{"formula": "GaSb3Se3Te3", "sg": "Pm, monoclinic", "case": "at the lattice parameters of InSb3Se3Te3", "xc": "r²SCAN+rVV10", "average nearest-neighbor distance [Å]": 2.674, "average nearest-neighbor distance at the 6-coordinate Ga site [Å]": 3.024}
{"formula": "Ge7Si", "sg": "Cm, monoclinic", "case": "+4.5% shear, axes [100] and [010]", "xc": "r2SCAN meta-GGA", "average nearest-neighbor distance [Å]": 2.423, "minimum first-shell coordination distance d_min of Ge [Å]": 2.403, "maximum distance from Ge to its first-shell neighbors [Å]": 2.467}